compound  space group  case  theory  median mean free path of heat-carrying phonons [nm]  v_median of heat-carrying phonons [km s⁻¹]  κ-weighted median phonon relaxation time [ps]
Ga2Se2S  I41md  at 600 K  r2SCAN+rVV10  22  2.0  9.2
rhombohedral LaCr3(BO3)4  R32  T = 300 K  r2SCAN+U  22  3.1  7.8
CdO  F-43m  at 300 K  DFT (r2SCAN)  33  2.1  15
orthorhombic Ba4InTaO8  Cmmm  T = 300 K  DFT (r2SCAN)  26  2.5  10